Crystal	Space group	System	Functional	Remark	E_vac − E_F [eV]
InCu₄Au₄(100) slab	I4/m	4.0 Å thick layer	PBEsol	doubtful	5.02
Nb₂SnPtS₈	Pm	atomically thin sheet, 1 layer thick	r2SCAN	-	5.94
NbCoGe₂(100) slab	P4/nmm	12.9 Å thick layer	HSE03	-	4.44
ZrTa2Si2	P4/mbm	(100) surface, 10.3 Å film	SOGGA	-	4.34
Al₄Ni₄CoTi(010) slab	Cm	6.1 Å thick layer	HSE06	-	4.79
PtNi4	I4/m	(110) surface, 8.0 Å film	LDA	-	4.80
Pb₂Lu(100) slab	I4/mmm	9.6 Å thick layer	PBEsol	-	3.44
Mg4PtPdGe2	-	(11-20) film, about 9 Å thick, with Zn for the outermost Mg	HSE06	doubtful: this k-mesh is coarse for a metal	4.57